First-principles data

compound	case	method	remark	result
rock-salt MgO with 2 Sc on Mg sites and 1 Mg vacancy in a 16-formula-unit supercell	lowest arrangement found, stress-free, space group Fmm2, pseudocubic axes a ≤ b ≤ c	PBEsol on r2SCAN+rVV10 geometries	not checked against measurements	mean Born effective charge of Mg along a 2.00 e; mean Born effective charge of Mg along b 2.00 e; mean Born effective charge of Mg along c 2.00 e; mean Born effective charge of Sc along a 3.50 e; mean Born effective charge of Sc along b 3.50 e; mean Born effective charge of Sc along c 3.48 e
rock-salt MgO with 2 Al for Mg and 1 Mg vacancy in 16 formula units	lowest arrangement found, stress-free, space group I4/mmm, pseudocubic axes a ≤ b ≤ c	PBEsol on r2SCAN+rVV10 geometries	not checked against measurements	mean Born effective charge of Mg along a 1.94 e; mean Born effective charge of Mg along b 1.97 e; mean Born effective charge of Mg along c 1.97 e; mean Born effective charge of Al along a 3.09 e; mean Born effective charge of Al along b 2.72 e; mean Born effective charge of Al along c 2.72 e